Calculated properties

| Crystal | Case | Method | ¹³C Fermi contact term a [MHz] | ¹³C anisotropic hyperfine parameter b (A∥ = a + 2b) [MHz] | Voronoi atomic spin population ρ [electrons] |
|---|---|---|---|---|---|
| 4H-SiC | Al_Si-Vac_C complex, 4H polytype, charge 0, spin 1/2, on the hexagonal site of C and the quasi-cubic site of Si, about Cs symmetry, nucleus: C with 4 Si at 1.87 to 1.89 Å, 1.87 Å from the atom with the most spin | DD-PBE0 on HSE06 geometries | 17.4 | 4.85 | 0.051 |